DFT results

Zn3CdGe2O8 (R-3m); r²SCAN (remark: without LO-TO splitting); maximum zone-center phonon frequency (no LO-TO splitting) 749 cm⁻¹